(01-12)-oriented Ag3MnSc3S8 surface (space group R-3m, No. 166), outermost layer S, subsurface S and Ag2Sc2 and, on the other side, outermost layer AgMnScS4, subsurface S
functional: r2SCAN
mean tensile surface stress τ (in-plane average): 1.3 N/m

(100)-oriented elpasolite Rb2KBiF6 surface, outermost layer KBiF4, subsurface F and, on the other side, outermost layer F, subsurface 2 Rb
functional: r2SCAN
mean tensile surface stress τ (in-plane average): 0.6 N/m